At the MACE-MPA-0 (machine-learned potential) level, an ilmenite MgSnO₃(0001) slab (9.5 Å film) shows a surface energy of 1.0 J/m².